Computed values

compound	symmetry	case	functional	remark	result
ZnTi2O4	No. 227	biaxial ε∥ = +1%, (111) plane	PET-MAD-S 1.6 (machine-learned potential)	-	energy relative to the unstrained cell 1.421 meV/atom; mean in-plane stress, positive in tension 2.190 GPa
In3Ga3NP4As	P1	-0.75% biaxial strain in the (010) plane	r2SCAN+D4	-	energy relative to the unstrained cell 1.197 meV/atom; mean in-plane stress, positive in tension -1.216 GPa
NaLaIn2I6	R3	-3% uniaxial strain along [0001]	PET-OMat-S (machine-learned potential)	-	energy relative to the unstrained cell 1.044 meV/atom; uniaxial stress, positive in tension -0.232 GPa
CuAgB2Se4	No. 82	biaxially strained by +1.5% in the (001) plane, cell otherwise fixed	PBEsol	-	energy relative to the unstrained cell 4.552 meV/atom; mean in-plane stress, positive in tension 2.944 GPa
Ru7Co	No. 225	biaxial ε∥ = +0.8%, (001) plane	GFN1-xTB (tight binding)	-	energy relative to the unstrained cell 2.585 meV/atom; mean in-plane stress, positive in tension 2.971 GPa
Cu2ZnCdGa2S6	P1	-2.4% biaxial strain in the (001) plane	PET-OMAD-S (machine-learned potential)	-	energy relative to the unstrained cell 10.51 meV/atom; mean in-plane stress, positive in tension -3.697 GPa
Ti5MoFe6	No. 71	uniaxially strained by +1.2% along [100]	SevenNet-0 (machine-learned potential)	doubtful: it relaxed to a cell whose proportions differ from the given one's by over 8%	energy relative to the unstrained cell 0.587 meV/atom; uniaxial stress, positive in tension 1.312 GPa
SC16 GaAs	Pa-3	-1% uniaxial strain along [110]	PBEsol	-	energy relative to the unstrained cell 0.653 meV/atom; uniaxial stress, positive in tension -1.069 GPa
PdTeI2	No. 11	+1.5% shear deformation between [100] and [010]	rev-vdW-DF2	-	energy relative to the unstrained cell 0.368 meV/atom; shear stress 0.258 GPa
Ga4AlAs2Sb3	No. 44	biaxial ε∥ = +1%, (100) plane	PBEsol	-	energy relative to the unstrained cell 1.801 meV/atom; mean in-plane stress, positive in tension 1.183 GPa
Zr8MnNi	C2/m	+0.75% uniaxial strain along [010]	PET-OMat-S (machine-learned potential)	-	energy relative to the unstrained cell 0.356 meV/atom; uniaxial stress, positive in tension 0.749 GPa
Ti5Ni3	No. 123	biaxial ε∥ = -2.4%, (001) plane	MEAM (force field)	-	energy relative to the unstrained cell 7.284 meV/atom; mean in-plane stress, positive in tension -3.420 GPa
Si2GeSn	P2/m	+0.5% biaxial strain in the (010) plane	r2SCAN-L	-	energy relative to the unstrained cell 0.544 meV/atom; mean in-plane stress, positive in tension 0.747 GPa
YSc2InN	No. 123	biaxial ε∥ = -1.5%, (100) plane	MACE-MPA-0 (machine-learned potential)	-	energy relative to the unstrained cell 4.815 meV/atom; mean in-plane stress, positive in tension -2.746 GPa
Ba2Ag4CuGe3	No. 115	biaxial ε∥ = +1.5%, (001) plane	PBEsol	-	energy relative to the unstrained cell 2.711 meV/atom; mean in-plane stress, positive in tension 1.325 GPa
ScBi3Sb2Te9	No. 156	uniaxially strained by -0.5% along [11-20]	r2SCAN+D3(BJ)	-	energy relative to the unstrained cell 0.151 meV/atom; uniaxial stress, positive in tension -0.278 GPa